Simulation summary

We ran GGA-PBE on Ti3Mo2Ga3H in P63/mcm and found that its net magnetic moment μ is 0.04 μB per atom.
We ran r2SCAN+rVV10 on TeCl4 in Pna21 and found that its orientation-averaged dn/dp is 109.25 10⁻³ per GPa, its maximum stress-optic coefficient is 36.67 per TPa, its maximum M2 (longitudinal acoustic mode) is 200.2 10⁻¹⁵ s³/kg and its highest value of the Brillouin figure n⁷p²/(ρv) is 2142.1 10⁻⁹ m² s/kg.
When SrYO2I in Cmcm is calculated with HSE06, the theoretical bandgap energy is 4.35 eV.
When CaRh6Sb4 in P-6m2 is calculated with r²SCAN, the E_f is -0.61 eV per atom.
When TaGa3 in I4/mmm is calculated with GGA-PBEsol, the square-wire resistivity ρ (w = 8 nm, T = 300 K) is 59.6 μΩ cm.
When YIrP in P-6m2 is calculated with r²SCAN, the theoretical bandgap energy is 0.00 eV.
We ran r2SCAN+rVV10 on tetragonal BiOBr and found that its exfoliation energy is 19.4 meV/Å².
When LiMg3SiAs in Pmm2 is calculated with HSE06, the theoretical bandgap energy is 0.73 eV.
We ran r²SCAN on YPt2In in P63/mmc and found that its net magnetic moment μ is 0.00 μB per atom.
We ran HSE06 on Tl2Sb2TeSe3 in Cm and found that its theoretical bandgap energy is 0.34 eV.
We ran r²SCAN on Cs2Te3 in Cmc21 and found that its r2SCAN electronic dielectric constant is 6.45.
We ran r2SCAN+rVV10 on NaBa3Cl7 in P63 and found that its theoretical minimum direct band gap is 5.39 eV.
When KPCl6 in R-3 is calculated with r2SCAN+rVV10, the E_f is -1.16 eV per atom.
When Cs2AlH5 in I4mm is calculated with r²SCAN, the mass per unit volume is 3.03 g/cc, the ΔE vs. competing phases is 13 meV atom⁻¹ and the E_coh per atom is 2.39 eV per atom.
When AgPb2SbTe4 in Cmmm (temperature: 300) is calculated with PET-OMAD, anharmonic (SCPH) (on a structure that the potential relaxed and DFT didn't), the minimum static SCPH frequency in the supercell at 300 K with a machine-learning interatomic potential is -29 1/cm, the static-limit frequency of the lowest-lying mode that doubles the unit cell, from SCPH at 300 K with a machine-learned force field is -29 1/cm, the static-limit frequency of the softest q = 0 optical phonon (if polar) at 300 K from SCPH with a machine-learned force field is 20 1/cm and the SCPH anharmonicity score at 300 K computed with a machine-learned interatomic potential is 0.51.
When SnGeTe2 in R3m is calculated with r2SCAN+rVV10, the E_f is -0.15 eV per atom.
We ran DD-r2SCANH with spin-orbit coupling on Rb2NaBiBr6 in Fm-3m and found that its theoretical bandgap energy is 4.33 eV.
When KBe2P2 in I4/mmm (element: K) is calculated with PBEsol, harmonic, the lowest Γ-point optical phonon frequency (PBEsol, negative if imaginary) is 120 1/cm, the ω_max(Γ) (PBEsol, no NAC) is 470 1/cm, the min ωph(q) over cell-doubling q (PBEsol, < 0 if imaginary) is 69 1/cm, the most negative imaginary-mode wavenumber calculated with the PBEsol functional (0 if none) is 0 1/cm, the PBEsol highest phonon frequency ω_max is 550 1/cm and the average phonon wavenumber in GGA-PBEsol is 298 1/cm.
We ran r²SCAN on LaGa2 in P6/mmm and found that its lowest zone-center optical phonon frequency is 65 1/cm and its ω_max(Γ) without LO-TO splitting is 247 1/cm.
We ran r²SCAN on Li2MgSi in F-43m and found that its volume is 16.0 Å³ per atom.
We ran r2SCAN+D4 on LiSc(CN2)2 in C2/m and found that its lowest zone-center optical phonon frequency is 163 1/cm and its highest zone-centre vibrational frequency including the LO shift is 2268 1/cm.
We ran r2SCAN+rVV10 on BaCuBr3 in Cc and found that its volume is 29.7 Å³ per atom.
We ran GGA-PBEsol on Zr6N in R-3 and found that its electrical resistivity due to phonon scattering at 300 K along the least resistive direction is 60.65 μΩ cm, its maximum-to-minimum directional resistivity ratio is 1.33, its resistivity due to phonon scattering at 77 K, calculated with Ziman's formula is 10.87 μΩ cm, its temperature coefficient of resistivity (TCR) due to electron-phonon scattering at 300 K is 0.37 % per K, its Drude relaxation time at 300 K is 11.3 fs and its DFT-PBEsol intraband plasma frequency is 2.44 eV.
When CuNbOCl4 in P1 is calculated with r2SCAN+rVV10, the theoretical minimum direct band gap is 1.53 eV.